Crystal & Space group & Case & Theory & Remark & Result \\
\hline
a single Cu adatom on monolayer h-BN under 3% of biaxial tension & - & - & r2SCAN+rVV10 & - & nearest-neighbor N distance at the lowest-energy site 2.07 Å; elevation above the unadsorbed surface's outermost atom at the energetically lowest site 2.09 Å; q_Bader at the most stable adsorption site 0.01 e; magnitude of the adatom's Hirshfeld magnetic moment (spin only) at the lowest-energy site 0.82 Bohr magnetons \\
polar orthorhombic (Pca21) Hf0.5Zr0.5O2 with Ce on 6.25% of the cation sites & - & (001) film at +3% biaxial strain, one quasi-random Hf15Zr15Ce2O64 cell, uniform polarization reversal with the polar and spacer layers swapping roles & LDA & not checked against measurements & reaction energy of polarization switching, E_final − E_initial, without dopant rearrangement -0.1 meV per formula unit; half of the polarisation reversal 2P_s along the c-axis 44.0 μC/cm2 \\
amorphous gallium-zinc oxide (1:2 Ga:Zn) & - & O atom (bonded to 4 Zn; 3.93 Å from the defect) at an O vacancy (charge 0; the missing O was bonded to 4 Zn; nearest metals Zn at 1.7 Å, Zn at 1.8 Å, Zn at 2.0 Å, Zn at 3.1 Å and Zn at 3.3 Å) & HSE06 on r2SCAN geometries & such values missed their lab check; a learned potential made the glass & C_Q (e²qQ/h) of ¹⁷O 5.80 MHz \\
vacancy-compensated Ga-doped Pca2₁ ZrO2, Ga on 6.25% of cation sites and vacancies on 1.56% of O sites & - & (001) film at -2% biaxial strain, one quasi-random Zr30Ga2O63 cell, uniform polarization reversal with the polar and spacer layers swapping roles & r2SCAN & not checked against measurements & reaction energy of polarization switching, E_final − E_initial, without dopant rearrangement 28.3 meV per formula unit; half of the polarisation reversal 2P_s along the c-axis 48.0 μC/cm2 \\
cyclo[CH2CH2CH2CHCH]* → cyclo[CH2CH2CHCHCH]* + H* on the Al/Cu-terminated η2-CuAl(001) surface (axes b < c < a) & - & - & r2SCAN+rVV10//rev-vdW-DF2 & the same calculation in rev-vdW-DF2 missed its lab check & intrinsic activation energy of the surface step, from the adsorbed reactant 1.09 eV; energy of the activated complex relative to the reactant in the gas phase -0.19 eV \\
amorphous gallium-zinc oxide (5:1 Ga:Zn) & - & O atom (bonded to 3 Ga; 3.12 Å from the defect) at an O vacancy (charge +2; the missing O was bonded to 3 Ga; nearest metals Ga at 2.2 Å, Ga at 2.3 Å, Ga at 2.4 Å, Ga at 2.9 Å and Ga at 3.3 Å) & r2SCAN & such values missed their lab check; a learned potential made the glass & C_Q (e²qQ/h) of ¹⁷O 5.35 MHz; EFG asymmetry parameter η 0.47 \\
amorphous InGaZnO_x (In/Ga/Zn molar ratio 2/3/1) & - & O atom (bonded to 2 Ga and 1 Zn; to 2 Ga without the defect; 3.86 Å from the defect) at interstitial H (charge -1; as a hydroxyl; nearest metals Zn at 2.3 Å, Zn at 2.4 Å, Ga at 2.5 Å, Ga at 2.6 Å and Zn at 2.7 Å) & HSE06 on r2SCAN geometries & such values missed their lab check; a learned potential made the glass; metals trap two of the electrons, and in HSE06 such forms are almost never as stable as charge +1 & C_Q (e²qQ/h) of ¹⁷O 5.24 MHz \\
(0001) surface of LaF3 & - & ligand transfer F* + NbCl5 → Cl* + NbFCl4, which hands Cl to a top La atom (originally bonded to 9 F), 1.33 nm² cell & rev-vdW-DF2//r2SCAN+rVV10 & r2SCAN+rVV10 missed its lab check on barriers; a higher saddle may lie on the way; a lower path may exist; a more strongly bound state lies off this path & overall barrier height with desorption, max(E_j − E_i) for state j after state i 1.09 eV \\
dissociation of adsorbed CH3CH2I into adsorbed C2H5 and I on PF3-precovered Mo(110) (3.6 PF3 per nm²) & - & 1.12 nm² cell & rev-vdW-DF2 & this method missed its lab check on clean surfaces' barriers; any barrier to entering the layer is left out; further bonds break past the saddle & energy of the activated complex relative to the reactant in the gas phase -1.60 eV \\
SiH2Cl2* → SiHCl2* + H* step on Si-terminated TaSi2(10-12) at a N(CH3)2 precoverage of 3.9 nm⁻² & - & 1.53 nm² cell & optB88-vdW//rev-vdW-DF2 & the same calculation in rev-vdW-DF2 missed its lab check on clean surfaces' barriers; the layer rearranges into a higher form than its reference, and a lower one may exist; getting through the layer probably has a higher barrier; it binds differently on the clean surface & change in transition-state energy from the clean surface, with both energies relative to the gas 0.60 eV \\
amorphous In-Ga oxide (In:Ga = 3:1) & - & O atom (of a hydroxyl; neighbours Ga at 1.94 Å (which has 4 O), In at 2.29 Å (5 O), In at 2.35 Å (6 O); H at 0.978 Å; 0.98 Å from the defect) at interstitial H (charge +1; as a hydroxyl; nearest metals Ga at 2.4 Å, In at 2.6 Å, In at 2.7 Å, In at 3.4 Å and In at 3.6 Å) & r2SCAN & not checked against measurements; a learned potential made the glass; without the cell's charged background, about 0.2 eV higher per unit of positive charge; with the core hole its sign may differ & ΔE_B(O 1s, initial state) with respect to the pristine-film O average 1.95 eV; initial-state contribution to the O 1s binding energy shift, referenced to the same atom with no defect present 2.19 eV \\
amorphous In-Ga-Zn oxide (In:Ga:Zn = 10:1:1) & - & O atom (neighbours Zn at 1.96 Å (which has 4 O), In at 2.15 Å (5 O), In at 2.27 Å (6 O), In at 2.33 Å (6 O); 2.14 Å from the defect) at an O vacancy (charge +2; the missing O was bonded to 2 In and 2 Zn; nearest metals Zn at 2.2 Å, In at 2.3 Å, In at 2.5 Å, Zn at 2.5 Å and In at 3.4 Å) & HSE06 on r2SCAN geometries & such values missed their lab check; a learned potential made the glass; the sign means little, as η is near 1 & C_Q (e²qQ/h) of ¹⁷O -2.50 MHz; EFG asymmetry parameter η 0.83 \\
a free-standing (111) film of 5 cation layers cut from rhombohedral (R3) HfO2 & - & indexed on a 5.1 × 5.1 × 5.1 Å cell, with 4 H2O taken up on each face per 44 Å² cell, faces named by its polarization as cut & r2SCAN+rVV10 & not checked against measurements; the film left that phase as it relaxed, and what it became depends on the search & relaxation of the metal-layer spacing d_4,5 compared with the bulk crystal (first layer on the positive side of the polarization) 2.7 % \\
amorphous In-Zn oxide (In:Zn = 1:2) & - & Zn atom (bonded to 4 O; 2.41 Å from the defect) at an O vacancy holding two H (charge +2; as one H on metal and a hydroxyl; the missing O was bonded to 2 In and 2 Zn; nearest metals In at 2.1 Å, Zn at 2.1 Å, Zn at 2.4 Å, In at 2.8 Å and Zn at 3.0 Å) & HSE06 on r2SCAN geometries & such values missed their lab check; a learned potential made the glass; the sign means little, as η is near 1 & nuclear quadrupole coupling constant C_Q of ⁶⁷Zn -21.1 MHz \\
Sb adatom on bare WC(0001), W-terminated & - & - & r2SCAN+rVV10 & this method missed its lab check on barriers & ΔE_hop, easy direction 0.469 eV \\
4H-SiC(0001), with one OH on each top Si atom & - & ordered monolayer of the silanetriol C11H24O3Si (O-H* + R-Si(OH)3 → O-Si(OH)2R* + H2O, R = undec-10-enyl), 4.88 molecules per nm², 2 per cell & rev-vdW-DF2 & this kind of calculation missed its lab check; on the hexagonally stacked one of this polytype's two terraces; the silanes aren't cross-linked & monolayer thickness d between the uppermost atoms of the uncoated substrate and of the molecules, neglecting H 14.5 Å \\
Si2H6 on Si/Ti-terminated Ti5Si3(0001) & - & - & rev-vdW-DF2 & the program warned about an electronic state & zero-point energy change on adsorption (ΔZPE) -0.02 eV; ΔWF on adsorption, 1.44 nm² per adsorbate 0.15 eV; highest harmonic wavenumber of the adsorbate 2155 1/cm \\
co-substituted layered hexagonal AlN (no buckling allowed) with Si at a cation fraction of 2.08% and C at an anion fraction of 2.08% & - & stress-free, one quasi-random Al47SiCN47 cell & PBEsol & not checked against measurements & a-axis length 3.299 Å; unit-cell parameter c 4.152 Å \\
Zr-doped InGaZnO4 (R3m, 4% of In sites, 4.9×10²⁰ cm⁻³) & - & crystal with Ga and Zn in separate layers, periodic array of neutral dopants, at the undoped r2SCAN lattice, no spin-orbit coupling & r2SCAN & the same calculation in HSE06 missed its lab check & calculated shift in band-gap energy when the undoped host is given as many electrons, balanced by a uniform positive background charge -0.001 eV; optical band gap widening (undoped host, same electron concentration, jellium background) 0.795 eV; optical effective mass of the undoped host with the same number of electrons added in a jellium background 0.354 mₑ; bare plasma frequency ω_p of the dopant-free host with equally many electrons in jellium 1.38 eV \\
CoYGe2 & Cmcm, orthorhombic & - & r2SCAN + Boltzmann transport & this method missed its lab check & electron-phonon resistivity at 673 K along [100] 42.2 uOhm cm; b-axis phonon-limited resistivity at 673 K 143 uOhm cm; ρ_ph along the c axis at 673 K 34.0 uOhm cm; direction-averaged phonon-limited resistivity at 673 K 49.9 uOhm cm \\
splitting of Si(CH3)F2–OSiH3 (a cluster mimicking low-k organosilica) at the Si–O bond by OH⁻ under aqueous conditions & - & 3 further explicit waters, etchant at 1 mol/L, associative path & r2SCAN-D4/SMD//B3LYP-D4 & this method missed its lab check & effective activation Gibbs energy at 25 °C (maximum rise above the lowest preceding minimum, reactants included) 40.5 kJ/mol; log10 of the Eyring rate constant per bond (s⁻¹) at 25 °C and 1 M etchant 5.7 \\
Rh(acac)3/Rh(100) & - & acac: acetylacetonate & optB88-vdW//rev-vdW-DF2 & the same calculation in rev-vdW-DF2 missed its lab check & adsorbate binding energy (negative = attractive) -2.92 eV; ΔE_form (ref. Rh(s), CH4(g), H2O(g), H2(g)) 13.21 eV \\
reaction Co(Me-amd)2* → Co(CH3NC(CH2)NCH3)(Me-amd)* + H* on Si-terminated CoSi2(111) precovered with 6.1 I per nm² & - & 1.49 nm² cell, Me-amd: N,N'-dimethylacetamidinate & RPBE//rev-vdW-DF2 & the surface itself rearranges; the search may have missed a lower arrangement of the layer; it binds differently on the clean surface & change in transition-state energy from the clean surface, with both energies relative to the gas 3.40 eV \\
the gas-phase ligand exchange PtH(CH3)(CO)2 + SiH4 → PtH2(CO)2 + SiH3CH3 & - & - & r2SCAN-D4 on a saddle from the learned potential OrbMol-v2 & not checked against measurements; DFT didn't confirm this saddle & E_el(TS) − E_el(separated reactants) for singlet step 2 of 2 111.6 kJ/mol \\